Relaxed structures from a DFT study of an ordered monolayer of the thiol C7H8S (R-SH → RS* + ½ H2, R = benzyl) on bare Cu(100)

They can include metastable forms, forms that only their symmetry keeps from distorting, and reference structures, such as a clean host or a free molecule. Many lattices were held, and may come from another functional. Learned potentials proposed many of the starting structures, and made any amorphous part.

A slab (14 C, 24 Cu, 14 H and 2 S atoms), relaxed in rev-vdW-DF2 with the first 12 atoms held:
54
Lattice="5.035 0 0 0 7.5525 0 0 0 30" pbc="T T F"
Cu 1.259 1.259 1
Cu 3.776 1.259 1
Cu 1.259 3.776 1
Cu 3.776 3.776 1
Cu 1.259 6.294 1
Cu 3.776 6.294 1
Cu 0 0 2.78
Cu 2.518 0 2.78
Cu 0 2.518 2.78
Cu 2.518 2.518 2.78
Cu 0 5.035 2.78
Cu 2.518 5.035 2.78
Cu 1.251 1.267 4.644
Cu 3.801 1.274 4.596
Cu 1.283 3.76 4.596
Cu 3.769 3.768 4.644
Cu 1.236 6.314 4.63
Cu 3.754 6.273 4.63
Cu 4.99 5.073 6.407
Cu 2.473 7.514 6.405
Cu 2.606 2.475 6.487
Cu 0.088 2.559 6.486
Cu 2.484 5.036 6.474
Cu 5.002 7.55 6.474
S 3.566 1.085 8.111
S 1.047 3.949 8.112
H 4.459 5.396 9.166
H 1.95 7.178 9.158
H 1.467 1.339 9.297
H 3.985 3.679 9.299
C 2.303 0.635 9.436
C 4.817 4.388 9.44
H 2.111 5.48 10.447
H 4.633 7.095 10.441
C 2.828 0.668 10.838
C 0.308 4.352 10.841
C 4.007 0.007 11.209
C 1.486 5.013 11.214
H 1.167 1.839 11.557
H 3.682 3.178 11.559
C 2.075 1.303 11.833
C 4.591 3.714 11.836
C 4.392 7.493 12.546
C 1.872 5.076 12.551
H 2.782 5.609 12.822
H 0.267 6.961 12.817
C 2.456 1.233 13.174
C 4.972 3.781 13.177
C 3.612 0.544 13.536
C 1.093 4.47 13.54
H 1.838 1.721 13.932
H 4.355 3.29 13.933
H 3.914 0.477 14.586
H 1.395 4.534 14.589

A slab (14 C, 24 Cu, 14 H and 2 S atoms), relaxed in rev-vdW-DF2 with the first 12 atoms held:
54
Lattice="5.035 0 0 0 7.5525 0 0 0 30" pbc="T T F"
Cu 1.259 1.259 1
Cu 3.776 1.259 1
Cu 1.259 3.776 1
Cu 3.776 3.776 1
Cu 1.259 6.294 1
Cu 3.776 6.294 1
Cu 0 0 2.78
Cu 2.518 0 2.78
Cu 0 2.518 2.78
Cu 2.518 2.518 2.78
Cu 0 5.035 2.78
Cu 2.518 5.035 2.78
Cu 3.779 1.264 4.623
Cu 1.272 3.771 4.561
Cu 3.788 3.78 4.614
Cu 1.248 6.317 4.636
Cu 3.762 6.28 4.64
Cu 1.25 1.247 4.657
Cu 0.027 2.509 6.441
Cu 2.577 2.516 6.403
Cu 0.001 5.027 6.411
Cu 2.534 5.045 6.438
Cu 2.436 0.04 6.493
Cu 4.999 0.003 6.504
S 1.276 3.876 8.003
S 3.678 7.233 8.333
H 4.725 1.689 9.192
H 2.943 1.822 9.276
H 1.56 5.869 9.295
H 4.919 5.239 9.396
C 3.8 1.161 9.479
C 0.946 4.983 9.517
H 0.666 7.214 10.732
C 3.832 0.723 10.912
H 4.417 3.307 10.95
C 1.215 4.44 10.874
H 3.067 5.529 11.14
H 2 1.736 11.438
C 4.889 7.498 11.404
C 0.264 3.627 11.506
C 2.326 4.874 11.611
C 2.823 1.114 11.798
C 4.927 7.102 12.739
C 0.396 3.277 12.848
C 2.455 4.533 12.958
C 2.869 0.738 13.143
H 0.718 6.485 13.094
H 4.673 2.648 13.318
H 3.314 4.897 13.521
C 1.488 3.746 13.582
C 3.918 7.505 13.617
H 2.073 1.06 13.817
H 1.587 3.493 14.642
H 3.948 7.2 14.667

A slab (14 C, 24 Cu, 14 H and 2 S atoms), relaxed in rev-vdW-DF2 with the first 12 atoms held:
54
Lattice="5.035 0 0 0 7.5525 0 0 0 30" pbc="T T F"
Cu 1.259 1.259 1
Cu 3.776 1.259 1
Cu 1.259 3.776 1
Cu 3.776 3.776 1
Cu 1.259 6.294 1
Cu 3.776 6.294 1
Cu 0 0 2.78
Cu 2.518 0 2.78
Cu 0 2.518 2.78
Cu 2.518 2.518 2.78
Cu 0 5.035 2.78
Cu 2.518 5.035 2.78
Cu 1.217 1.253 4.616
Cu 3.749 1.265 4.591
Cu 3.795 3.783 4.617
Cu 1.266 6.28 4.635
Cu 3.782 6.283 4.609
Cu 1.313 3.791 4.674
Cu 5.015 2.556 6.369
Cu 2.424 7.486 6.373
Cu 4.955 0.027 6.461
Cu 2.459 2.495 6.484
Cu 0.165 5.069 6.483
Cu 2.653 4.961 6.582
S 3.29 1.128 8.104
S 4.054 5.399 8.39
H 1.037 1.051 9.036
H 0.615 3.695 9.05
H 1.879 7.031 9.141
C 1.972 0.557 9.339
H 3.972 3.179 9.394
C 4.684 4.013 9.479
H 1.659 5.522 10.57
C 2.296 0.828 10.772
H 4.15 7.261 10.804
C 4.843 4.453 10.902
H 0.499 1.978 11.075
C 0.909 5.221 11.307
C 3.432 0.29 11.392
C 1.393 1.567 11.545
H 3.068 3.427 11.567
C 3.922 4.036 11.869
C 1.081 5.561 12.648
C 3.64 0.48 12.758
C 1.598 1.754 12.913
H 1.944 6.156 12.946
H 4.526 0.054 13.225
C 4.099 4.364 13.214
C 2.723 1.204 13.524
H 0.874 2.335 13.489
C 0.163 5.126 13.607
H 3.37 4.018 13.951
H 2.896 1.343 14.595
H 0.306 5.388 14.66

A slab (14 C, 28 Cu, 14 H and 2 S atoms), relaxed in rev-vdW-DF2 with the first 14 atoms held:
58
Lattice="-7.5525 2.5175 0 -2.5175 -5.035 0 0 0 30" pbc="T T F"
Cu -3.776 -3.776 1
Cu -8.811 -1.259 1
Cu -6.294 -1.259 1
Cu -3.776 -1.259 1
Cu -1.259 -1.259 1
Cu -6.294 1.259 1
Cu -3.776 1.259 1
Cu -7.553 -2.517 2.78
Cu -5.035 -2.518 2.78
Cu -2.518 -2.518 2.78
Cu -7.553 0 2.78
Cu -5.035 0 2.78
Cu -2.518 0 2.78
Cu 0 0 2.78
Cu -6.294 -1.251 4.633
Cu -1.283 -1.233 4.609
Cu -6.286 1.268 4.627
Cu -3.775 1.251 4.583
Cu -3.751 -3.775 4.681
Cu -8.826 -1.284 4.66
Cu -3.767 -1.279 4.674
Cu -7.54 -0.009 6.382
Cu -5.075 -0.034 6.441
Cu -7.572 -2.471 6.464
Cu -4.992 -2.502 6.464
Cu -2.477 -2.536 6.547
Cu -2.556 0.008 6.474
Cu -7.553 2.506 6.528
S -6.307 -3.688 7.969
S -0.996 -1.427 8.149
H -6.971 -0.592 8.907
H -2.055 -4.045 9.236
C -7.507 0.196 9.462
H -4.536 -3.442 9.551
C -5.616 -3.255 9.665
H -5.774 -2.175 9.794
H -6.772 0.929 9.827
H -3.217 -0.943 9.934
C -9.386 -1.27 10.279
C -8.346 -0.372 10.563
C -3.635 -0.412 10.797
C -3.688 0.99 10.788
H -0.885 -0.003 11.073
C -2.586 -4.35 11.308
C -6.756 -3.38 11.893
H -6.816 -2.29 11.89
H -4.042 -2.214 11.902
C -4.097 -1.126 11.902
C -8.077 -0.055 11.903
H -7.256 0.625 12.137
C -2.305 -4.036 12.642
C -8.826 -0.627 12.936
C -4.616 -0.455 13.013
C -4.689 0.939 13.004
H -2.901 -4.481 13.444
H -4.971 -1.023 13.877
H -5.106 1.477 13.859
H -8.598 -0.37 13.974

A slab (14 C, 28 Cu, 14 H and 2 S atoms), relaxed in rev-vdW-DF2 with the first 14 atoms held:
58
Lattice="-7.5525 2.5175 0 -2.5175 -5.035 0 0 0 30" pbc="T T F"
Cu -3.776 -3.776 1
Cu -8.811 -1.259 1
Cu -6.294 -1.259 1
Cu -3.776 -1.259 1
Cu -1.259 -1.259 1
Cu -6.294 1.259 1
Cu -3.776 1.259 1
Cu -7.553 -2.517 2.78
Cu -5.035 -2.518 2.78
Cu -2.518 -2.518 2.78
Cu -7.553 0 2.78
Cu -5.035 0 2.78
Cu -2.518 0 2.78
Cu 0 0 2.78
Cu -3.789 -3.789 4.638
Cu -8.805 -1.254 4.582
Cu -3.755 -1.262 4.633
Cu -3.793 1.249 4.634
Cu -6.298 -1.239 4.651
Cu -1.255 -1.236 4.662
Cu -6.293 1.235 4.66
Cu -7.537 -2.533 6.433
Cu -5.044 -2.509 6.369
Cu -2.534 -2.506 6.439
Cu -7.55 0.028 6.485
Cu -5.064 -0.009 6.541
Cu -2.493 0.02 6.529
Cu -7.545 2.504 6.453
S -8.97 -1.246 8.027
S -3.768 -0.27 8.4
H -5.824 -2.934 8.739
H -3.509 -4.271 9.124
C -6.331 -3.713 9.341
H -4.876 1.614 9.403
C -2.618 -3.762 9.519
H -2.842 -2.699 9.687
H -7.431 1.11 9.956
C -5.743 -3.756 10.728
C -9.61 -1.923 10.716
H -5.622 -1.603 10.783
C -7.055 1.71 10.795
H -3.196 -0.862 10.971
C -5.466 -2.528 11.349
C -2.994 0.101 11.444
H -1.618 -2.597 11.747
C -9.138 -1.171 11.8
C -6.553 1.083 11.934
H -6.534 -0.007 11.988
C -5.006 -2.48 12.663
C -2.512 0.146 12.756
C -8.645 -1.8 12.944
C -6.089 1.842 13.013
H -4.805 -1.512 13.131
H -2.322 -0.786 13.295
C -4.786 -3.663 13.374
H -8.28 -1.197 13.78
H -5.685 1.345 13.898
H -4.41 -3.629 14.399

A slab (14 C, 28 Cu, 14 H and 2 S atoms), relaxed in rev-vdW-DF2 with the first 14 atoms held:
58
Lattice="-7.5525 2.5175 0 -2.5175 -5.035 0 0 0 30" pbc="T T F"
Cu -3.776 -3.776 1
Cu -8.811 -1.259 1
Cu -6.294 -1.259 1
Cu -3.776 -1.259 1
Cu -1.259 -1.259 1
Cu -6.294 1.259 1
Cu -3.776 1.259 1
Cu -7.553 -2.517 2.78
Cu -5.035 -2.518 2.78
Cu -2.518 -2.518 2.78
Cu -7.553 0 2.78
Cu -5.035 0 2.78
Cu -2.518 0 2.78
Cu 0 0 2.78
Cu -3.777 -3.78 4.65
Cu -8.819 -1.261 4.585
Cu -3.758 -1.263 4.639
Cu -1.268 -1.25 4.633
Cu -6.279 -1.246 4.629
Cu -3.803 1.263 4.647
Cu -6.282 1.243 4.671
Cu -5.04 -2.506 6.369
Cu -7.539 0.008 6.409
Cu -0.024 -0.036 6.428
Cu -7.547 -2.497 6.483
Cu -2.53 -2.508 6.512
Cu -2.491 0.015 6.483
Cu -5.048 0.019 6.566
S -8.736 -1.159 8.033
S -3.677 -0.333 8.384
H -6.276 -2.98 8.756
H -7.43 0.604 9.119
C -5.799 -3.808 9.317
H -4.709 -3.648 9.251
C -7.801 -0.362 9.494
H -6.955 -1.053 9.625
H -5.348 -0.155 10.503
H -1.141 -0.573 10.618
C -8.599 -0.213 10.742
C -3.722 1.228 10.758
H -8.665 -2.335 11.153
C -1.397 -1.457 11.211
C -4.822 0.49 11.208
H -4.664 -2.443 11.351
C -8.934 -1.338 11.511
C -5.544 -3.007 11.677
C -2.032 -1.308 12.446
C -5.236 0.553 12.54
C -2.02 -3.709 12.74
H -2.287 -0.31 12.807
H -6.107 -0.024 12.862
C -5.954 -2.942 13.01
C -2.335 -2.432 13.216
H -9.816 -2.078 13.331
C -4.543 1.358 13.447
H -5.397 -2.318 13.713
H -2.822 -2.313 14.187
H -4.863 1.415 14.49

A slab (14 C, 32 Cu, 14 H and 2 S atoms), relaxed in rev-vdW-DF2 with the first 16 atoms held:
62
Lattice="-5.035 5.035 0 -5.035 -5.035 0 0 0 30" pbc="T T F"
Cu -3.776 -3.776 1
Cu -6.294 -1.259 1
Cu -3.776 -1.259 1
Cu -1.259 -1.259 1
Cu -6.294 1.259 1
Cu -3.776 1.259 1
Cu -1.259 1.259 1
Cu -3.776 3.776 1
Cu -5.035 -2.518 2.78
Cu -2.518 -2.518 2.78
Cu -7.553 0 2.78
Cu -5.035 0 2.78
Cu -2.518 0 2.78
Cu 0 0 2.78
Cu -5.035 2.518 2.78
Cu -2.518 2.518 2.78
Cu -6.293 -1.256 4.626
Cu -1.259 -1.257 4.626
Cu -8.808 1.257 4.63
Cu -6.295 1.258 4.585
Cu -3.774 1.257 4.629
Cu -1.26 1.258 4.585
Cu -8.813 -1.256 4.675
Cu -3.778 -1.256 4.676
Cu -7.57 -2.496 6.456
Cu -5.018 -2.494 6.457
Cu -2.536 -2.497 6.458
Cu -10.046 -0.02 6.47
Cu -7.575 -0.025 6.476
Cu -5.012 -0.02 6.471
Cu -2.54 -0.025 6.476
Cu -5.018 2.54 6.455
S -6.273 1.242 7.969
S -1.243 1.239 7.967
H -3.877 -2.671 8.8
H -3.876 2.395 8.789
C -6.097 -3.914 9.833
C -4.148 -2.305 9.796
H -7.552 -0.895 9.828
H -2.51 -0.934 9.842
C -6.077 1.129 9.835
C -4.145 2.757 9.788
H -5.618 0.141 10
H -0.609 0.13 9.997
H -2.082 1.131 10.243
H -7.095 1.134 10.251
C -5.269 -2.828 10.448
C -8.409 -1.281 10.38
C -3.373 -1.313 10.389
C -5.255 2.221 10.446
C -5.588 -2.342 11.725
C -8.728 -0.806 11.653
C -3.695 -0.832 11.66
C -5.571 2.701 11.726
H -3.088 -0.051 12.128
H -8.125 -0.021 12.12
H -6.467 -2.735 12.245
C -4.806 -1.354 12.329
H -6.442 2.299 12.252
C -4.794 3.695 12.327
H -5.074 -0.982 13.321
H -5.059 4.063 13.322

A slab (14 C, 32 Cu, 14 H and 2 S atoms), relaxed in rev-vdW-DF2 with the first 16 atoms held:
62
Lattice="-7.5525 5.035 0 -2.5175 -5.035 0 0 0 30" pbc="T T F"
Cu -3.776 -3.776 1
Cu -6.294 -1.259 1
Cu -3.776 -1.259 1
Cu -1.259 -1.259 1
Cu -8.811 1.259 1
Cu -6.294 1.259 1
Cu -3.776 1.259 1
Cu -6.294 3.776 1
Cu -5.035 -2.518 2.78
Cu -2.517 -2.518 2.78
Cu -7.552 0 2.78
Cu -5.035 0 2.78
Cu -2.518 0 2.78
Cu 0 0 2.78
Cu -7.552 2.518 2.78
Cu -5.035 2.518 2.78
Cu -3.784 -3.776 4.596
Cu -6.271 -1.271 4.596
Cu -1.281 -1.257 4.625
Cu -8.83 1.241 4.623
Cu -6.275 1.269 4.602
Cu -3.767 1.263 4.65
Cu -6.29 3.797 4.606
Cu -3.785 -1.263 4.675
Cu -7.547 2.509 6.347
Cu -7.571 0.076 6.418
Cu -5.039 0.05 6.439
Cu -5.073 2.543 6.437
Cu -5.041 -2.514 6.524
Cu -2.462 -2.527 6.471
Cu -2.557 -0.048 6.476
Cu -7.507 4.939 6.467
S -3.742 -3.85 7.924
S -6.522 -1.164 8.011
H -5.293 1.257 8.996
H -1.874 -2.011 9.225
H -6.101 3.88 9.169
C -7.596 -1.129 9.577
C -4.017 -3.664 9.764
H -4.709 -2.809 9.834
C -4.931 1.433 10.015
H -7.42 -0.158 10.061
H -2.04 0.47 10.087
C -1.772 -2.554 10.172
H -4.705 -0.664 10.439
C -4.773 2.751 10.474
C -2.771 -3.456 10.568
H -7.427 3.377 10.651
C -4.602 0.353 10.829
C -8.194 2.67 10.965
C -2.614 -4.148 11.779
C -6.824 -2.079 11.781
H -0.875 0.191 12.101
C -4.127 0.565 12.127
H -6.71 -1.057 12.154
C -8.037 1.969 12.163
C -9.032 1.078 12.571
C -3.987 1.871 12.603
H -3.86 -0.287 12.759
H -7.136 2.115 12.765
H -8.926 0.524 13.508
H -3.618 2.05 13.616

A slab (14 C, 32 Cu, 14 H and 2 S atoms), relaxed in rev-vdW-DF2 with the first 16 atoms held:
62
Lattice="5.035 0 0 0 10.07 0 0 0 30" pbc="T T F"
Cu 1.259 1.259 1
Cu 3.776 1.259 1
Cu 1.259 3.776 1
Cu 3.776 3.776 1
Cu 1.259 6.294 1
Cu 3.776 6.294 1
Cu 1.259 8.811 1
Cu 3.776 8.811 1
Cu 0 0 2.78
Cu 2.518 0 2.78
Cu 0 2.518 2.78
Cu 2.518 2.518 2.78
Cu 0 5.035 2.78
Cu 2.518 5.035 2.78
Cu 0 7.553 2.78
Cu 2.518 7.553 2.78
Cu 1.267 1.265 4.589
Cu 3.773 1.26 4.619
Cu 1.267 3.764 4.62
Cu 1.25 6.301 4.589
Cu 3.779 6.296 4.619
Cu 1.251 8.8 4.621
Cu 3.808 3.781 4.673
Cu 3.745 8.815 4.674
Cu 2.572 2.546 6.43
Cu 2.545 5.016 6.402
Cu 4.981 7.58 6.432
Cu 5.006 10.052 6.404
Cu 0.012 2.527 6.488
Cu 5.031 5.017 6.48
Cu 2.506 7.56 6.49
Cu 2.519 10.052 6.481
S 1.175 1.16 7.988
S 1.34 6.192 7.988
H 3.045 5.01 9.23
H 4.501 10.052 9.228
C 0.423 0.404 9.572
C 2.087 5.431 9.571
H 3.564 2.354 9.715
H 3.973 7.386 9.722
H 1.398 4.617 9.847
H 1.111 9.661 9.852
C 0.243 1.415 10.65
C 4.236 2.356 10.582
C 3.299 7.385 10.587
C 2.262 6.439 10.653
C 4.042 3.267 11.619
H 3.217 3.981 11.574
C 3.488 8.296 11.626
H 4.31 9.013 11.583
H 1.913 0.703 11.816
C 1.094 1.424 11.764
H 0.595 5.716 11.816
C 1.41 6.441 11.767
C 4.883 3.254 12.737
C 2.647 8.274 12.744
C 0.896 2.334 12.804
C 1.604 7.349 12.81
H 4.718 3.962 13.553
H 2.807 8.982 13.561
H 1.568 2.326 13.667
H 0.935 7.334 13.673
